Simulation summary

Formula	Symmetry	Case	Method	Remark	Result
orthorhombic Al$_3$AsSb$_2$	Imm2	pressurized to 6 GPa	PBEsol	without LO-TO splitting	top optical phonon 384 cm⁻¹
monoclinic ordered Si$_{0.75}$Ge$_{0.25}$S	Cm	-	rVV10	doubtful: the gap is so narrow that the bands may be crossed or inverted	calculated band gap 0.03 eV
trigonal Cs$_2$LiIrBr$_6$	P$\bar{3}$m1	-	rev-vdW-DF2	-	lowest optical phonon at the zone centre (negative if imaginary) 45.08 cm⁻¹
monoclinic TaWIr$_{10}$	C2/m	-	HSE06	-	energy of formation -0.41 eV per atom